PBEsol ΔSCF on r2SCAN+rVV10 geometries run on amorphous HfO2 surface with F at an areal density of 6.7 atoms/nm², Br atom (bonded to Hf of the surface) of reacted HBr (split into Br (on Hf) and H (on O)), coverage 0.84 per nm² (remark: not checked against measurements; one small patch, and a learned potential made the glass; the surface is metastable, as it has a lower form; other products may be lower) finished: core-level Br 3d5/2 binding-energy shift (relative to Br bonded to H in gaseous HBr) = -3.72 eV